Computed values

Calculations on Y6AgAu2Al3O15 in P-62m with r²SCAN yield a ΔEf of -3.05 eV per atom.

With r²SCAN, we obtain for PbGe₂₄Si₁₁O₇₂ in P1 a ΔEf of -2.08 eV per atom.

Calculations on SrTi3O7 in C2/c with r²SCAN yield a ΔEf of -3.35 eV per atom.

Calculations on LuNiSn2 in Pnma with r²SCAN yield a ΔEf of -0.51 eV per atom.

Calculations on Sc₂₁CsTe₃₂ in C2/m with r²SCAN+rVV10 yield a ΔEf of -1.38 eV per atom.

With HSE, we obtain for Ti₃Ca₄O₁₀ in Pbca a ΔEf of -3.24 eV per atom. In the lab, it shows a formation enthalpy of -5671.7 kJ/mol (298 K).

With r²SCAN, we obtain for Al₂Y₃B₃O₁₂ in Ia3̄d a ΔEf of -3.22 eV per atom.

With r²SCAN, we obtain for FeSc₂Ge₂ in C2/m a ΔEf of -0.68 eV per atom.